First-principles data

formula; functional; remark; result
interstitial F in amorphous In-Zn oxide (In:Zn = 2:1); DD-PBE0; "a learned potential made the glass; not checked against measurements; a lower hop is often missed; one hop doesn't show how mobile it is"; σ(E_m,min) over sites, F single hop, q = -1 0.43 eV
interstitial H in non-crystalline In-Sb oxide of metal ratio In:Sb = 5:1; HISS; "a learned potential made the glass; not checked against measurements; in r2SCAN it would probably ionise first at some sites"; σ of the lowest single-hop E_m over sites (H transfer from metal to metal, charge -1) 0.17 eV
O at an interstitial site in amorphous In-Ga-Zn oxide (In:Ga:Zn = 2:1:3 at. ratio); HSE06; "a learned potential made the glass; not checked against measurements; it may sooner change its charge at most sites; a lower hop is often missed"; standard deviation over sites of the lowest single-hop barrier (charge 0, the O-O bond passes to another pair of O) 0.17 eV
F on O's site in amorphous In-Ga oxide (In:Ga = 1:5); DD-PBE0; "a learned potential made the glass; not checked against measurements; a lower hop is often missed; one hop doesn't show how mobile it is"; σ(E_m,min) over sites, F single hop, q = +1 0.66 eV
interstitial F in non-crystalline In-Zn oxide of metal ratio In:Zn = 5:1; r2SCAN; "a learned potential made the glass; not checked against measurements; a lower hop is often missed; one hop doesn't show how mobile it is"; σ(E_m,min) over sites, F single hop, q = -1 0.44 eV
an O vacancy holding one H in amorphous SnO2; HISS; "a learned potential made the glass; not checked against measurements; in r2SCAN it would probably ionise first at some sites"; "σ of the lowest single-hop energy barrier over sites, metal-bound H → hydroxyl, charge +1 0.63 eV; σ of the lowest single-hop E_m over sites (H transfer from metal to metal, charge +1) 0.86 eV"
low-density a-InGaZnO4 (4.75 g/cm³) with interstitial H; HSE06 (relaxed in HSE06); "a learned potential made the glass; not checked against measurements; in r2SCAN it would probably ionise first at some sites; a larger cell would probably lower r2SCAN's barrier at some sites"; σ of the lowest single-hop energy barrier over sites, metal-bound H → hydroxyl, charge -1 0.34 eV
chlorine-on-oxygen substitutional defect in amorphous indium-gallium-zinc oxide (In:Ga:Zn molar ratio of 1:1:4); HSE06 (relaxed in HSE06); "a learned potential made the glass; not checked against measurements; a lower hop is often missed; one hop doesn't show how mobile it is"; σ(E_m,min) over sites, Cl single hop, q = +1 0.47 eV